{"compound": "orthorhombic MnCoPd2", "space_group": "Pmmm, #47", "method": "revPBE", "density of states within about 0.2 eV of the Fermi energy [states/eV per atom]": 0.805, "mean Fermi velocity ⟨v_F⟩ [10⁵ m/s]": 3.134, "spin polarization near the Fermi level [%]": -62.53, "highest spin moment of any atom [μ_B]": 3.650}
{"compound": "orthorhombic Ta2Nb2VC5", "space_group": "Imm2, #44", "method": "PBEsol", "density of states within about 0.2 eV of the Fermi energy [states/eV per atom]": 0.410}
{"compound": "hexagonal CoMnP", "space_group": "P-62m, #189", "system": "relaxed from orthorhombic Amm2", "method": "PBE", "density of states within about 0.2 eV of the Fermi energy [states/eV per atom]": 0.588, "spin polarization near the Fermi level [%]": -18.15, "highest spin moment of any atom [μ_B]": 2.537}
{"compound": "orthorhombic Na3Sb", "space_group": "Pmm2, #25", "system": "ε_[010] = +2.4%, uniaxial", "method": "SCAN", "remark": "doubtful", "density of states within about 0.2 eV of the Fermi energy [states/eV per atom]": 0.215, "mean Fermi velocity ⟨v_F⟩ [10⁵ m/s]": 7.043}
{"compound": "rhombohedral MgGa5P4", "space_group": "R3m, #160", "method": "r2SCAN+rVV10", "density of states within about 0.2 eV of the Fermi energy [states/eV per atom]": 0.286}
{"compound": "Co2SiGe", "space_group": "Pmc21", "system": "-0.8% uniaxial strain along [100]", "method": "PBE", "density of states within about 0.2 eV of the Fermi energy [states/eV per atom]": 0.695, "E_strained − E_unstrained [meV/atom]": 0.268, "uniaxial stress (tension positive) [GPa]": -0.797}
{"compound": "cubic YNbFe4", "space_group": "F-43m, #216", "method": "r2SCAN", "density of states within about 0.2 eV of the Fermi energy [states/eV per atom]": 0.594, "spin polarization near the Fermi level [%]": 1.48, "highest spin moment of any atom [μ_B]": 2.300}
{"compound": "orthorhombic Sr2CuO3", "space_group": "Immm, #71", "system": "+1.5% strain along the [010] axis, no transverse cell relaxation", "method": "r2SCAN", "density of states within about 0.2 eV of the Fermi energy [states/eV per atom]": 0.116, "E_strained − E_unstrained [meV/atom]": 1.867, "uniaxial stress (tension positive) [GPa]": 2.982}
{"compound": "famatinite Cu3SbS4", "system": "+1% (001) biaxial strain", "method": "r2SCAN", "density of states within about 0.2 eV of the Fermi energy [states/eV per atom]": 0.152, "E_strained − E_unstrained [meV/atom]": 0.955, "average in-plane stress (σ_xx + σ_yy)/2 (tensile > 0) [GPa]": 0.806}
{"compound": "AgGaSSe", "space_group": "Pm", "system": "-2.25% biaxial strain in the (010) plane, other dimensions held", "method": "PBE+D3(BJ)", "remark": "doubtful", "density of states within about 0.2 eV of the Fermi energy [states/eV per atom]": 0.334, "E_strained − E_unstrained [meV/atom]": 11.05}
{"compound": "zinc-blende GaBi", "space_group": "F-43m", "method": "RPBE", "density of states within about 0.2 eV of the Fermi energy [states/eV per atom]": 0.118}
{"compound": "trigonal Ta2TiC3", "space_group": "P-3m1, #164", "system": "ε_[0001] = -3.6%, uniaxial", "method": "WC", "density of states within about 0.2 eV of the Fermi energy [states/eV per atom]": 0.316}
{"compound": "orthorhombic Ta2NbP3", "space_group": "Amm2, #38", "method": "PBEsol", "density of states within about 0.2 eV of the Fermi energy [states/eV per atom]": 0.165}
{"compound": "trigonal LiAuB2Si2", "space_group": "P-3m1, #164", "method": "LDA (VWN)", "density of states within about 0.2 eV of the Fermi energy [states/eV per atom]": 0.160}
{"compound": "NiFe", "space_group": "P-6m2", "system": "+3% shear strain between [1-100] and [0001]", "method": "TPSS", "density of states within about 0.2 eV of the Fermi energy [states/eV per atom]": 0.835, "mean Fermi velocity ⟨v_F⟩ [10⁵ m/s]": 3.391, "spin polarization near the Fermi level [%]": -55.44, "highest spin moment of any atom [μ_B]": 2.457, "expt.": "unstrained Fe0.5Ni0.5 (alloy, Fm-3m): ordered moment = 2.6 μB (for Fe, neutron diffraction and magnetometry)"}
{"compound": "cubic YScAuGa", "space_group": "F-43m, #216", "method": "r2SCAN", "density of states within about 0.2 eV of the Fermi energy [states/eV per atom]": 0.541, "mean Fermi velocity ⟨v_F⟩ [10⁵ m/s]": 4.556}
{"compound": "orthorhombic Si5C4Ge", "space_group": "Imm2, #44", "system": "ε_[010] = -3%, uniaxial", "method": "r2SCAN", "density of states within about 0.2 eV of the Fermi energy [states/eV per atom]": 0.069, "uniaxial stress (tension positive) [GPa]": -11.02}
{"compound": "rhombohedral Sb2B3N5", "space_group": "R3m, #160", "method": "PBE", "density of states within about 0.2 eV of the Fermi energy [states/eV per atom]": 0.268}
{"compound": "tetragonal AgAuSn", "space_group": "I4/mmm, #139", "method": "LDA", "density of states within about 0.2 eV of the Fermi energy [states/eV per atom]": 0.350}
{"compound": "Ti2Sn2S7Se", "system": "freestanding sheet", "method": "PBEsol", "density of states within about 0.2 eV of the Fermi energy [states/eV per atom]": 0.160}
{"compound": "orthorhombic PtSi", "space_group": "Pnma", "system": "+0.8% uniaxial strain along [001]", "method": "PBE", "density of states within about 0.2 eV of the Fermi energy [states/eV per atom]": 0.239, "E_strained − E_unstrained [meV/atom]": 0.551, "uniaxial stress (tension positive) [GPa]": 1.440}
{"compound": "rhombohedral CoNiSi4", "space_group": "R-3m, #166", "method": "revTPSS", "density of states within about 0.2 eV of the Fermi energy [states/eV per atom]": 0.184}
{"compound": "orthorhombic LiCaCu4", "space_group": "Cmmm, #65", "system": "+1.5% biaxial strain in (100), no Poisson relaxation", "method": "PBEsol", "density of states within about 0.2 eV of the Fermi energy [states/eV per atom]": 0.401}
{"compound": "Nb", "method": "PBE", "density of states within about 0.2 eV of the Fermi energy [states/eV per atom]": 1.534, "mean Fermi velocity ⟨v_F⟩ [10⁵ m/s]": 5.522, "isotropic shear modulus μ (Hill approximation) [GPa]": 31.30, "VRH-averaged elastic modulus E [GPa]": 88.50, "elastic constant C11 [GPa]": 250.9, "elastic constant C12 [GPa]": 131.3, "expt.": "shear modulus = 37.5 GPa (bcc, polycrystal, 298 K, commercial purity), Young's modulus = 103 GPa (bcc, 298 K), C11 = 247 GPa (bcc), C12 = 135 GPa (single crystal, 300 K)"}
{"compound": "tetragonal SiGe", "space_group": "I-4m2, #119", "method": "PBE", "density of states within about 0.2 eV of the Fermi energy [states/eV per atom]": 0.361, "mean Fermi velocity ⟨v_F⟩ [10⁵ m/s]": 13.15}
{"compound": "trigonal VPtSSe3", "space_group": "P3m1, #156", "system": "-0.8% (0001) biaxial strain", "method": "LDA", "density of states within about 0.2 eV of the Fermi energy [states/eV per atom]": 0.402, "spin polarization near the Fermi level [%]": 64.37, "highest spin moment of any atom [μ_B]": 1.234}
{"compound": "ScCrGe2", "space_group": "Cmcm", "method": "PBE", "density of states within about 0.2 eV of the Fermi energy [states/eV per atom]": 0.772, "spin polarization near the Fermi level [%]": -7.68, "highest spin moment of any atom [μ_B]": 1.737}
{"compound": "SnGeSi", "space_group": "Imma", "method": "RPBE", "remark": "doubtful", "density of states within about 0.2 eV of the Fermi energy [states/eV per atom]": 0.069}
{"compound": "hexagonal LaY", "space_group": "P-6m2, #187", "method": "LDA", "density of states within about 0.2 eV of the Fermi energy [states/eV per atom]": 1.651}
{"compound": "tetragonal ZrNbN2", "space_group": "P4/mmm, #123", "method": "PW91", "density of states within about 0.2 eV of the Fermi energy [states/eV per atom]": 0.465}
{"compound": "rhombohedral NiAl", "space_group": "R-3m, #166", "method": "AM05", "density of states within about 0.2 eV of the Fermi energy [states/eV per atom]": 0.396, "mean Fermi velocity ⟨v_F⟩ [10⁵ m/s]": 6.352}
{"compound": "hexagonal Zr4AlGe", "space_group": "P-6m2, #187", "system": "at the lattice parameters of Zr4AlPb", "method": "PBEsol", "density of states within about 0.2 eV of the Fermi energy [states/eV per atom]": 0.842}